DFT results

Within r²SCAN, CsKNaH3 (P21/m) is found to have a field gradient Vzz (Cs) of 7.17 ×10²¹ V/m², a field gradient's asymmetry (Cs) of 0.73, a quadrupole coupling size (Cs) of 0.595 MHz, a highest NQR line (Cs) of 0.120 MHz, a field gradient Vzz (K) of 1.00 ×10²¹ V/m² and a field gradient's asymmetry (K) of 0.96. NaTlYCl5 (C2/c) was studied in r2SCAN+rVV10, where its field gradient Vzz (Y) equals 4.76 ×10²¹ V/m² and its field gradient's asymmetry (Y) equals 0.61. BaTb2Te4 (Pnma) was studied in r2SCAN+rVV10, where its field gradient Vzz (Ba) equals 1.01 ×10²¹ V/m², its field gradient's asymmetry (Ba) equals 0.66, its quadrupole coupling size (Ba) equals 5.77 MHz and its highest NQR line (Ba) equals 3.09 MHz. MnC12N4H8Se2Cl2 (P-1) was studied in r2SCAN+rVV10, where its field gradient Vzz (Cl) equals -4.90 ×10²¹ V/m², its field gradient's asymmetry (Cl) equals 0.51, its quadrupole coupling size (Cl) equals 9.68 MHz and its highest NQR line (Cl) equals 5.05 MHz. Within r2SCAN+rVV10, W2MoSe4S2 (P3m1) is found to have a field gradient Vzz (Mo) of -6.31 ×10²¹ V/m², a field gradient's asymmetry (Mo) of 0.00, a quadrupole coupling size (Mo) of 3.36 MHz and a highest NQR line (Mo) of 1.01 MHz. Au5Bi (Cmmm) was studied in r²SCAN, where its field gradient Vzz (Bi) equals 7.70 ×10²¹ V/m², its field gradient's asymmetry (Bi) equals 0.39, its quadrupole coupling size (Bi) equals 78.6 MHz and its highest NQR line (Bi) equals 12.9 MHz. K3Br2F (Pnma) was studied in r2SCAN+rVV10, where its field gradient Vzz (F) equals -0.44 ×10²¹ V/m² and its field gradient's asymmetry (F) equals 0.16. Within r2SCAN+rVV10, C6H4PbS2 (P21/c) is found to have a field gradient Vzz (Pb) of 14.1 ×10²¹ V/m² and a field gradient's asymmetry (Pb) of 0.49.